Computed values

r2SCAN predicts that Li2YScO4 (No. 13) has a density of 3.92 g/cm³, an energy above the lowest-energy combination of other phases of 82 meV/atom and a crystal binding energy relative to isolated atoms of 5.96 eV atom⁻¹.